DFT results

Q: What does r2SCAN give for NbPt6Cu5 [Cmmm]?
A: The resistivity times mean free path along worst axis is 15.1 ×10⁻¹⁶ Ω m².

Q: What does r2SCAN give for Ni12Ge3Sb [P4/mmm]?
A: The interband ε2 (0.5 eV) is 25, the interband ε2 (0.75 eV) is 34, the interband ε2 (1 eV) is 69, the interband ε2 (1.25 eV) is 69, the interband ε2 (1.5 eV) is 55 and the interband ε2 (2 eV) is 24.

Task: estimate the r2SCAN result for orthorhombic Ca3Pd2Ag intermetallic [#65].
Answer: bulk modulus 54 GPa

Task: estimate the r2SCAN result for SrAgIn3 [Cmcm].
Answer: width of hyperbolic range 0.00 eV and mean interband ε2 from 800 to 2500 nm 30

Q: What does r2SCAN give for tetragonal LaRhCuSn2 intermetallic [#129]?
A: The unscreened plasma energy of free electrons is 4.10 eV, the least unscreened plasma energy over polarisations is 3.90 eV, the lowest plasmon is 13.04 eV, the plasmonic quality −ε1/ε2 at 633 nm is 0.11, the sunlight absorbed by an opaque piece is 42 % and the daylight through a 10 nm film is 26 %.

Q: What does r2SCAN give for orthorhombic LaMg6Cu6 intermetallic [#71]?
A: The width of hyperbolic range is 0.00 eV and the mean interband ε2 from 800 to 2500 nm is 58.

Task: estimate the r2SCAN result for trigonal SrZrRuO6 (strontium zirconium ruthenium oxide) [#163].
Answer: mean Bader charge (Sr) 1.70 e, mean Bader charge (Zr) 2.65 e, mean Bader charge (Ru) 2.27 e and mean Bader charge (O) -1.10 e

Task: estimate the r2SCAN+U shifted to the HSE06 gap result for trigonal Ba2Mo2F11 (barium molybdenum fluoride) [#145].
Answer: refractive index at long wavelengths 1.60, electronic permittivity 2.57, refractive index at 589 nm 1.61, birefringence at long wavelengths 0.003, birefringence at 589 nm 0.009 and onset of direct absorption at 1 per μm 1.63 eV